compound  system  method  remark  result
chlorinated monoclinic HfO2(-111), with 2.3 terminal Cl and 6.9 bridging Cl per nm²  reaction Mo(PhEt)2 → Mo(PhEt)* + PhEt (Mo(PhEt)2 = bis(ethylbenzene)molybdenum), 1.31 nm² cell  optB88-vdW//r2SCAN+rVV10  r2SCAN+rVV10 missed its lab check on barriers; a lower path may exist; a spin crossing wasn't calculated; an electron probably moves on adsorption; includes the strain of a crowded layer; the saddle may be that of another motion  activation barrier (from the adsorbed state) 1.57 eV
clean TiN(100)  reaction MoCl5 → MoCl4* + Cl* at a full inhibitor layer of p-toluidine (bound by toluidine → C7H8N* + ½ H2; 5.6 per nm²), less one molecule per cell,, simulation cell cross-section 1.78 nm²  r2SCAN+rVV10  not checked against measurements; from a constrained structure, not a true saddle; the top may be a constrained point on the way into the layer  transition-state energy (relative to the separated reactants) 0.83 eV; shift of the transition-state energy by the inhibitor (inhibited less uninhibited surface, each at its best site) 6.46 eV